Simulation summary

Formula; System; Functional; Remark; ΔBE (Al 2p, same atom, with defect minus without) [eV]
all-amorphous ZrO₂-on-Al₂O₃ stack; "Al atom (bonded to 4 O at 1.77 to 1.87 Å and 1 Al at 2.80 Å; 1.9 Å from the defect's centre; 3.8 Å into the amorphous Al2O3 from the interface) at an O vacancy (charge 0; 4.2 Å into the amorphous Al2O3 from the interface) in a stack"; HSE06 ΔSCF; "atoms' shifts narrowly missed their lab check; one small model of the interface; the frozen core made Al's shifts 12% off in test molecules"; -0.17